DFT results

| crystal | space group | method | net spin moment [μ_B/atom] |
|---|---|---|---|
| BeYC5 | Amm2 | DFT-r2SCAN | 0.00 |
| CdTa2O6 (cadmium metatantalate) | R3 | r2SCANh | 0.00 |
| PbNb2O6 (lead niobate) | Pbcn | DFT-PBEsol | 0.00 |
| NaCs2As3O9 | P2_13 | DFT-r2SCAN | 0.00 |